First-principles data

1. (101)-oriented alpha-cristobalite SiO2 with a silanol number of 4.9 OH/nm2 (all single silanols), reaction O-SiH3* + MeOH → O-SiH2(OMe)* + H2 (co-reactant's ligand exchange; following O-H* + SiH3(NiPr2) → O-SiH3* + HNiPr2; the grafted Si is bonded to one O of the surface), 1.63 nm² surface cell: r²SCAN+rVV10 Si-O distance at the transition state (a bond that the reaction forms) 1.77 Å, H-O distance at the transition state (a bond that the reaction forms) 1.33 Å, H-H distance at the transition state (a bond that the reaction forms) 1.04 Å, O-H distance at the transition state (a bond that the reaction breaks, shorter of two) 1.09 Å, O-H distance at the transition state (a bond that the reaction breaks, longer of two) 1.18 Å, Si-H distance at the transition state (a bond that the reaction breaks) 1.78 Å